Simulation summary

ordered Ba0.5Sr0.5HfO3 (space group P4/mmm, no. 123) (shear strain of +2.4% between the [110] and [001] directions) was studied in PBEsol (remark: doubtful), where its harmonic mean of the directional hole effective masses equals 1.215 m0. Ge2Ga2O5 (space group P-3m1, no. 164) was studied in LDA, where its harmonic mean of the directional hole effective masses equals 0.975 m0. Within PBEsol, Zn2HfSnO6 (space group P21/c) (-1.5% biaxial strain in the (010) plane) (remark: doubtful) is found to have a harmonic mean of the directional hole effective masses of 1.524 m0. Al4N3F3 (space group C2, no. 5) (-2% biaxial strain parallel to (001)) was studied in PBE, where its harmonic mean of the directional hole effective masses equals 1.790 m0 and its average in-plane stress (tensile positive) equals -7.157 GPa. Experiment gives unstrained SiC (4H, P63mc) a hole mass of 1 m_e (300 K). Within GFN1-xTB (tight binding), 4H-carborundum (-1% biaxial strain parallel to (0001)) is found to have a harmonic mean of the directional hole effective masses of 1.029 m0, an E(ε) − E(0) of 3.533 meV per atom and an average in-plane stress (tensile positive) of -5.089 GPa. Within PBEsol, Li7TaO6 (space group R3, no. 146) (+0.5% biaxial strain parallel to (0001)) (remark: doubtful: the differences between the cells may be largely numerical noise or rounding) is found to have a harmonic mean of the directional hole effective masses of 1.162 m0. Within PBE+U, cubic perovskite potassium trifluoronickelate (uniaxial strain ∥ [110]: +1.2%) (remark: doubtful) is found to have a harmonic mean of the directional hole effective masses of 6.240 m0. ordered Ba0.5Sr0.5TiO3 (space group Amm2, no. 38) (pressure: 8 GPa) was studied in r2SCAN (remark: doubtful), where its harmonic mean of the directional hole effective masses equals 1.149 m0.